TiMo<sub>3</sub>(010) [Immm]; r²SCAN; work function 4.56 eV